Calculated properties

1. Al$_{2}$C in P$\bar{3}$m1, Cd$_{\mathrm{Al}}$ defect, 1 out of 18: PET-OMat-S (machine-learned potential) substitution energy E$_{sub}$ 2.42 eV